DFT results

Calculations on InAs (space group F-43m) doped with 5.6×10²⁰ cm⁻³ Hg occupying 3.12% of the In sublattice (ordered neutral dopants, r2SCAN+rVV10 lattice parameters of the pristine host, spin-orbit coupling neglected) with HSE06 on r2SCAN geometries (remark: this method missed its lab check) yield a rise of the absorption edge (undoped host with as many holes in rigid bands) of 0.387 eV, an optical effective mass (undoped host with as many holes in rigid bands) of 0.450 m_e and a unscreened plasma energy (undoped host with as many holes in rigid bands) of 1.30 eV. Calculations on Ru (space group Fm-3m) (under a constant hydrostatic pressure of 8 GPa, in tension along [100], other stresses relaxed, stress and strain counted from the hydrostatic state) with r2SCAN meta-GGA yield a transverse strain (perpendicular to the load and to [010], at 1% tensile strain) of -0.3 %, a transverse strain (perpendicular to the load and to [010], at 2.5% tensile strain) of -0.8 %, a transverse strain (perpendicular to the load and to [010], at 5% tensile strain) of -1.5 % and a transverse strain (perpendicular to the load and to [010], at 7.5% tensile strain) of -2.1 %. Calculations on interstitial He diffusion in Co (cobalt metal) (space group P6₃/mmc, #194) (ferromagnetic, in the fastest direction, along [001]) with PBEsol + harmonic transition-state theory on rescaled RPBE geometries and vibrations (remark: not checked against measurements; rough, as the barrier is comparable to kT; most of the impurity would be trapped at vacancies, so a measured diffusivity would be lower) yield a log10 of the diffusivity in m²/s (100 °C) of -7.2, a log10 of the diffusivity in m²/s (400 °C) of -7.1, a log10 of the diffusivity in m²/s (800 °C) of -7.1, an activation energy of diffusion (Arrhenius slope at 400 °C) of 0.01 eV and a log10 of the diffusion prefactor D0 in m²/s (400 °C) of -7.0. With LC-ωPBE-D3(BJ)/SMD//B3LYP-D4, we obtain for the aqueous cleavage of the Si-O bond of Si(OH)3-OPO(OH)2 (a cluster model of phosphosilicate glass) by HF with HCl (3 further explicit waters, etchant at 1 mol/L, its parts already together, associative path) (remark: this method missed its lab check) a Gibbs energy of the reactant complex relative to the separated reactants (25 °C) of -14.0 kJ/mol, a Gibbs energy of the first transition state relative to the separated reactants (Si-F forms and H transfer, 25 °C) of 30.7 kJ/mol, a Gibbs energy of the intermediate relative to the separated reactants (adduct, 25 °C) of -21.4 kJ/mol, a Gibbs energy of the second transition state relative to the separated reactants (Si-O breaks, 25 °C) of -0.9 kJ/mol and a Gibbs energy of the product complex relative to the separated reactants (25 °C) of -24.4 kJ/mol. Calculations on Ga on the Al site paired with La on the Al site in corundum (aluminum(III) oxide) (charge -1, spin 1/2, about C1 symmetry, nucleus: Al with 6 O at 1.84 to 1.98 Å, 3.67 Å from the atom with the most spin) with r2SCAN on HSE06 geometries (remark: this charge is never the stable one; the isotropic part lacks core polarization) yield an isotropic ²⁷Al hyperfine coupling a of 7.85 MHz and an axial ²⁷Al hyperfine coupling b (A∥ = a + 2b) of 0.34 MHz. With r2SCAN+rVV10, we obtain for a surface Hf atom (bonded to 4 O and 2 F, and to O of the adsorbate; 1.0 Å below the adsorbate-free surface's top heavy atom) beside intact adsorbed H2O2 on fluorinated m-HfO₂(001) with 7.6 bridging F/nm² (0.95 nm⁻² coverage) (remark: one of several forms of this termination; the surface is metastable, as it has a lower form) a shortest bond length Hf-O of 1.94 Å, a longest bond length Hf-O of 2.24 Å, a shortest bond length Hf-F of 2.09 Å, a longest bond length Hf-F of 2.15 Å and a bond length Hf-O (to the adsorbate) of 2.35 Å. Calculations on La on Zr's site next to Nb on Zr's site in monoclinic ZrO2 (space group P21/c) (charge +1, spin 1/2, about C1 symmetry, nucleus: Zr with 7 O at 2.03 to 2.26 Å, 2.26 Å from the atom with the most spin) with HSE06 hybrid DFT (remark: a lower, rearranged state exists; the isotropic part lacks core polarization) yield an axial ⁹¹Zr hyperfine coupling b (A∥ = a + 2b) of 0.21 MHz. Calculations on an N atom (in C6H18N3Sn; bonded to 2 C and Sn, and to Cu of the surface) of reacted Sn(NMe2)4 (split into C6H18N3Sn (on Cu) and C2H6N (on Cu)) on adsorbate-free Cu (111) facet (0.67 nm⁻² coverage) with r2SCAN on r2SCAN+rVV10 geometries (remark: other products may be lower) yield a Bader charge of N (ground state) of -1.19 e, a Bader charge of N (with the core hole, counting its charge) of -1.17 e and an adsorbate's gain of Bader electrons with the core hole (which overstates the charge transfer) of 0.61. With r2SCAN+rVV10//rev-vdW-DF2, we obtain for ligand loss from adsorbed Al(CH₃CH(CH₂)CH₃)3Cl to adsorbed Al(CH₃CH(CH₂)CH₃)2Cl plus adsorbed CH₃CH(CH₂)CH₃ on D0₂₃ ZrAl₃(110) with Al termination (remark: this method puts whole depositions too far uphill) a reaction energy (each species adsorbed separately) of -0.62 eV. Calculations on the reaction O-SnI3* + H2O → O-SnI2(OH)* + HI (co-reactant's ligand exchange; following O-H* + SnI4 → O-SnI3* + HI; the grafted Sn is bonded to one O of the surface) on α-cristobalite SiO2(101) with 4.9 single silanols per nm² (1.63 nm² cell) with r2SCAN+rVV10 yield a length of the new Sn-O bond in the product of 1.96 Å and a length of the new H-O bond in the product of 0.98 Å. With r2SCAN meta-GGA, we obtain for a substitutional As atom paired with interstitial Cl in diamond cubic elemental silicon (space group Fd3̄m, #227) (spin magnetic moments of 1 and 0 μB in charge states +1 and 0, respectively, metastable in charge state +1) (remark: it has rearranged away from the named sites; one charge is never the lowest (negative U); one charge would lose its carrier to a band; from an extrapolated curve; such values missed their lab check) a relaxation energy (charge +1, from the geometry of charge 0) of 0.23 eV and a Huang Rhys factor (charge +1, from the geometry of charge 0) of 15. With r2SCAN meta-GGA, we obtain for the 90 O atoms in amorphous multicomponent oxide with In, Ga and Zn cations in a mole ratio of 1:1:2 (no defects, quench #8) (remark: not checked against measurements; a learned potential made the glass) a mean initial-state O 1s binding-energy shift (of the 10 bonded to 2 In and 2 Zn, relative to the mean of all) of -0.10 eV, a mean initial-state O 1s binding-energy shift (of the 5 bonded to 3 In and 1 Zn, relative to the mean of all) of -0.17 eV, a mean initial-state O 1s binding-energy shift (of the 8 bonded to 1 In, 1 Ga and 1 Zn, relative to the mean of all) of -0.22 eV, a mean initial-state O 1s binding-energy shift (of the 14 bonded to 1 In, 1 Ga and 2 Zn, relative to the mean of all) of 0.21 eV, a mean initial-state O 1s binding-energy shift (of the 3 bonded to 1 In and 2 Zn, relative to the mean of all) of -0.65 eV and a mean initial-state O 1s binding-energy shift (of the 4 bonded to 1 In and 3 Zn, relative to the mean of all) of 0.27 eV. With rev-vdW-DF2, we obtain for MoO(OH)Br₂ adsorbed on tetragonal MoSi₂(110) with mixed Mo/Si termination (remark: this method missed its lab check) a formation energy (against Mo(s), HBr(g), H2O(g) and H2(g)) of -4.85 eV. Calculations on the reaction RuCp2* → Ru(Cp)* + (Cp)* on Al-terminated RuAl(100) precovered with 6.2 CH3 per nm² (A = 1.61 nm²) with harmonic transition-state theory on RPBE//rev-vdW-DF2 (remark: the saddle has no imaginary mode on a rigid slab; a lower path may have been missed; DFT didn't follow the whole path; may be too fast, as any rise to the separated fragments isn't counted) yield a log10 of the reaction probability per collision from the gas (300 °C, if the layer doesn't block it) of -35.6. With r2SCAN meta-GGA, we obtain for H interstitial in amorphous Sn-Zn-O (Sn:Zn = 1:2) (N = 154 atoms, sample 2, EF − E_CBM = 0, with respect to ½H₂) (remark: a learned potential made the glass; not checked against measurements) a formation energy at the most stable site (charge -1, counting only the hydride at -1) of 0.36 eV and a formation energy at the most stable site (charge -1, as a hydroxyl beside two trapped electrons) of -0.38 eV. Calculations on B on the Ga site paired with the Ga vacancy in hexagonal gallium mononitride (charge 0, C1 symmetry, local vibrational mode: the 4th highest of 6, in a phonon gap) with r2SCAN meta-GGA (remark: its lab check passed, but had no case like this; the ground state's spin is unsure) yield an isotope shift of the harmonic wavenumber (¹⁰B in place of ¹¹B at the defect's B) of 4.5 cm-1. With r2SCAN meta-GGA, we obtain for an O atom (bonded to 1 Ga and 2 Zn; 3.36 Å from the defect) at an O vacancy with one H 2.4 Å away (charge -1; as H on metal; the missing O was bonded to 4 Zn; the metals nearest to the vacant site are Zn at 1.6 Å, Zn at 1.6 Å, Zn at 1.8 Å, Zn at 2.3 Å and Zn at 3.2 Å) in a-GaZnO (Ga:Zn = 1:5) (remark: such values missed their lab check; a learned potential made the glass; the structure isn't a minimum in HSE06; it may ionize in a larger cell; metals trap two of the electrons, and in HSE06 such forms are almost never as stable as charge +1) a quadrupole coupling C_Q of ¹⁷O of -4.18 MHz and a field-gradient asymmetry η of 0.89. With HSE06 hybrid DFT, we obtain for a Sn-vacancy complex in cubic diamond (carbon) (charge -1, spin 1/2, about C2h symmetry, nucleus: C with 4 C at 1.52 to 1.56 Å, 1.52 Å from the atom with the most spin, mean of 4 alike) an isotropic ¹³C hyperfine coupling a of -8.59 MHz, an axial ¹³C hyperfine coupling b (A∥ = a + 2b) of 1.31 MHz, a net spin on the atom (in its Voronoi cell) of 0.003 electrons, a net s spin on the atom (in its PAW sphere) of -0.001 electrons and a net p spin on the atom (in its PAW sphere) of 0.001 electrons. Calculations on a Zn atom (bonded to 4 O; 3.82 Å from the defect) at an O vacancy holding one H (charge -1; as H on metal; the missing O was bonded to 2 Ga and 1 Zn; nearest metals Zn at 1.7 Å, Ga at 1.7 Å, Ga at 2.1 Å, Zn at 3.4 Å and Ga at 3.5 Å) in a-GaZnO (Ga:Zn = 1:1) with r2SCAN meta-GGA (remark: such values missed their lab check; a learned potential made the glass; metals trap two of the electrons) yield a quadrupole coupling C_Q of ⁶⁷Zn of 26.6 MHz and a field-gradient asymmetry η of 0.50. Calculations on CH₂CHCH on Al/Cu-terminated θ-CuAl₂(101) with optB88-vdW//rev-vdW-DF2 (remark: the same calculation in rev-vdW-DF2 missed its lab check) yield a formation energy (against CH4(g) and H2(g)) of 3.05 eV. With r2SCAN+rVV10, we obtain for the reaction Al-O + NH3 → Al-NH2 + H-O of one molecule with one Al-O bond in vitreous Al₂SiO₅ (attack at the Al of one AlO4 unit, 1.8 Å bond taken as typical, leaving O shared by 3 Al at 123° and 127° to this bond) (remark: a learned potential made the glass; other bonds change too) a zero-point correction to the energy of the molecule beside the bond before it reacts (relative to the free gas and the empty glass) of 0.24 eV. Calculations on a vacant Ge site near the interface between a pseudomorphic Si₀.₅Ge₀.₅ layer and its Si(001) substrate (3.5 Å from interface 1 on the Si₀.₅Ge₀.₅ side) with HISS (remark: one site in one model; shallow levels aren't counted; a nearby site is lower; a lower state of another sort isn't counted) yield a stable charge with the Fermi level at the VBM of Si0.5Ge0.5 of 0.00 e and a stable charge with the Fermi level at the CBM of Si0.5Ge0.5 of -2 e. With r2SCAN+rVV10, we obtain for a loss peak (mostly the C-H stretch of CH2 bonded to C and two Rh) in the infrared difference spectrum (after less before, reacting groups only, field normal to the surface, 20 cm-1 line width) of the step Et* + H* → C2H6 (earlier: C2H6 dissociates at a bond to H) on bare (111)-oriented Rh (simulation cell of 1.0 nm²) (remark: such values missed their lab check in r2SCAN+rVV10; the product may have lower forms) a harmonic wavenumber of 2288 cm-1. Calculations on the reaction 2 MoF5(g) + 10/3 (CH3)3CNH2(g) → Mo2N(s) + 10/3 CH3C(CH2)CH3(g) + 7/6 N2(g) + 10 HF(g) with RPBE//rev-vdW-DF2 (remark: this method missed its lab check, putting depositions too far uphill) yield an electronic reaction energy of 4.75 eV, a reaction free energy with each gas at 1 bar (200 °C) of -1.91 eV, a reaction free energy with each gas at 1 bar (300 °C) of -3.16 eV and a reaction free energy with each gas at 1 bar (400 °C) of -4.41 eV. Calculations on vacancy-assisted Sc migration in RuSi (ruthenium monosilicide) (space group Pm3̄m, #221) (substitutional on the Si site, paired with a Si vacancy, chemical potentials limited by the elemental phases or spontaneous vacancy formation, competing compounds neglected) with RPBE on r2SCAN geometries (remark: the same calculation in r2SCAN missed its lab check; diffusion in real samples may be far faster) yield an activation energy of diffusion with equilibrium vacancies (Ru-rich) of 3.06 eV and an activation energy of diffusion with equilibrium vacancies (Si-rich) of 3.53 eV. Calculations on an In atom (neighbours O at 2.13, 2.14, 2.15, 2.16, 2.21 and 2.29 Å; nearest metal Zn at 3.04 Å) in a-InZnO (In:Zn = 1:5) (no defects, quench #5) with r2SCAN meta-GGA (remark: not checked against measurements; a learned potential made the glass) yield an initial-state In 1s binding-energy shift (relative to its element's mean in the defect-free film) of -0.42 eV. With HSE06 hybrid DFT, we obtain for an N vacancy near the interface of Si4O5N2 on Si(001) (3.0 Å into the amorphous Si4O5N2 from interface 2, at a site bonded to 3 Si) (remark: one site in one model; the defect moves or rebonds away from this site; its rebonding leaves an atom further out short of a bond) a shortest distance across the vacancy, Si-Si (charge state 0) of 2.96 Å and a largest Hirshfeld spin of one atom, on Si (charge state 0) of 0.51 μB. With r2SCAN meta-GGA, we obtain for a Ga atom (bonded to 5 O; 3.88 Å from the defect) at an O vacancy holding one H (charge +1; as H on metal; the missing O was bonded to 2 Ga and 1 Zn; nearest metals Ga at 1.7 Å, Zn at 1.8 Å, Ga at 3.0 Å, Zn at 3.3 Å and Ga at 3.5 Å) in amorphous Ga-Zn oxide (Ga:Zn = 2:1) (remark: not checked against measurements; a learned potential made the glass; without the cell's charged background, about 0.2 eV higher per unit of positive charge; with the core hole its sign may differ) an initial-state Ga 1s binding-energy shift (relative to its element's mean in the defect-free film) of -0.33 eV and an initial-state Ga 1s binding-energy shift (relative to the same atom without the defect) of -0.04 eV. Calculations on interstitial Zn in alpha-Ga2O3 (space group R-3c) (charge +2, no free-carrier scattering, averaged over directions) with r2SCAN + T-matrix and Boltzmann transport (remark: this method missed its lab check on dopants that give free carriers; the defect's scattering is probably a little low) yield a lattice thermal conductivity at 300 K (1e17 defects/cm³) of 16.3 W/(m K), a lattice thermal conductivity at 300 K (1e18 defects/cm³) of 16.3 W/(m K), a lattice thermal conductivity at 300 K (1e19 defects/cm³) of 15.9 W/(m K), a lattice thermal conductivity at 300 K (1e20 defects/cm³) of 13.2 W/(m K) and a lattice thermal conductivity at 300 K (1e21 defects/cm³) of 7.35 W/(m K). With HSE06 ΔSCF on r2SCAN+rVV10 geometries, we obtain for an F atom (bonded to C; F-C 1.30 Å; one of 2 alike) of intact adsorbed hexafluorobutadiene on bare AlN(10-10) (coverage 1.08 per nm²) (remark: its lab check passed, but had no case like this; at best metastable, as a reacted form is lower) a core-level F 1s binding energy (from the vacuum level of the adsorbate-free surface, calibrated to one measured line) of 693.55 eV. Calculations on an O atom (bonded to 3 Ga; 3.23 Å from the defect) at an O vacancy holding one H (charge +1; as H on metal; the missing O was bonded to 1 In and 2 Ga; nearest metals Ga at 1.7 Å, In at 2.2 Å, Ga at 2.8 Å, Ga at 3.0 Å and Ga at 3.3 Å) in a-InGaO (In:Ga = 1:5) with LAK on r2SCAN geometries (remark: such values missed their lab check; a learned potential made the glass; includes a lasting rearrangement of the glass) yield a quadrupole coupling C_Q of ¹⁷O of 5.79 MHz. Calculations on the reaction SiCl4* → SiCl3* + Cl* on Co/Si-terminated CoSi(100) precovered with 1.9 (Cp) per nm² (1.56 nm² cell) with harmonic transition-state theory on r2SCAN+rVV10//rev-vdW-DF2 (remark: the same calculation in rev-vdW-DF2 missed its lab check on clean surfaces' barriers; DFT didn't follow the whole path; the slab's lower magnetic state isn't used; may be too fast, as any rise to the separated fragments isn't counted) yield a log10 of the forward rate constant in s⁻¹ (200 °C) of 8.0, a log10 of the forward rate constant in s⁻¹ (300 °C) of 8.8 and a log10 of the forward rate constant in s⁻¹ (400 °C) of 9.4.